[PBEsol] monoclinic W₂ReO₈F in #12: rigidity modulus = 114 GPa, elastic modulus = 293 GPa